zinc-blende BP (F-43m, cubic), interstitial carbon atom (C_i) / DD-RSH-CAM / shortest C–B separation, defect charge +1: 1.44 angstrom / shortest C–B separation, defect charge 0: 1.44 angstrom / shortest C–B separation, defect charge -1: 1.53 angstrom